Cu1 Ga1 Mn1 S2 Se1 in P1
functional: r²SCAN
remark: not the ground state; doubtful: it includes the strain energy of another functional's geometry
energy of mixing from CuMnGaS3 and CuMnGaSe3 in the Cm structure: 0.815 meV/atom